Computed values

Pt4Au (Immm) by r2SCAN -> formation energy 0.04 eV/atom
Ga₆Hf₁₀N (P-31m, no. 162) by r2SCAN -> formation energy -0.72 eV/atom